Computed values

[DFT (r2SCAN)] Cs₂CaTe₂ (space group P3̄m1): r2SCAN electronic dielectric constant = 4.79
[DFT (r2SCAN)] inverse perovskite LiSrH₃: r2SCAN electronic dielectric constant = 4.28
[DFT (r2SCAN)] Na₃Sc₂O₄F (space group R3̄m): r2SCAN electronic dielectric constant = 3.18
[DFT (r2SCAN)] LaOI (space group P4/nmm): r2SCAN electronic dielectric constant = 4.43
[DFT (r2SCAN)] NaTlBeF₄ (space group I4̄): r2SCAN electronic dielectric constant = 2.25
[DFT (r2SCAN)] CsSrH3 (space group Pm-3m): r2SCAN electronic dielectric constant = 3.06
[DFT (r2SCAN)] Na₂SnCl₆ (space group R3̄): r2SCAN electronic dielectric constant = 2.78
[DFT (r2SCAN)] ZnBe2S3 (space group Imm2): r2SCAN electronic dielectric constant = 5.14
[DFT (r2SCAN)] Ta₉O₂₁(AsO₄) (space group I4̄): r2SCAN electronic dielectric constant = 4.53
[DFT (r2SCAN)] YBi2O4Cl (space group P4/mmm): r2SCAN electronic dielectric constant = 5.14
[DFT (r2SCAN)] CaAl₂O₄ (space group P2₁/m): r2SCAN electronic dielectric constant = 3.08
[DFT (r2SCAN)] YOBr (space group P4/nmm): r2SCAN electronic dielectric constant = 3.78